Crystal & Space group & Theory & Remark & Result \\
\hline
Na2Bi2O2SSe & P4mm & HISS+SOC & - & calculated E$_g$ 1.8 eV \\
Ba$_2$SrAs$_2$ & P$\bar{3}$m1, no. 164 & DFT (LDA) & - & Debye temperature from elastic constants 174.8 K \\
ReMoB$_2$ & Amm2, no. 38 & PET-OMat-S (machine-learned potential) & - & lowest zone-centre optic mode frequency (negative when imaginary) 157.7 1/cm \\
Zn$_4$As$_2$IBr & I$\bar{4}$, no. 82 & DFT (PBEsol) & - & speed of sound (longitudinal, polycrystalline) 3.570 km/s; shear sound speed (polycrystalline) 1.835 km/s; Debye temperature from elastic constants 207.8 K \\
SrMgO2 & P4/nmm & DFT (r2SCAN) & doubtful: two programs disagree under PBEsol & lowest zone-centre optic mode frequency (negative when imaginary) 82.22 1/cm \\
CaLaAsS & R3m, no. 160 & hybrid DFT (HSE06) & - & calculated E$_g$ 1.2 eV \\
TlCl & Cmcm & rev-vdW-DF2 & without LO-TO splitting & highest phonon wavenumber at q = 0 (without LO–TO splitting) 108 1/cm \\
ZrAgZn2 & P4/mmm & DFT (r2SCAN) & - & DOS within ~0.2 eV of E$_F$ 0.663 states/eV per atom; ħω_p (directional average) 4.467 eV; intraband plasma frequency ω$_p$ (E ∥ ab) 3.810 eV; c-axis unscreened plasma energy 5.553 eV; ⟨ρλ⟩ (orientational average) 11.90 10⁻¹⁶ Ω m²; basal-plane ρλ 15.31 10⁻¹⁶ Ω m² \\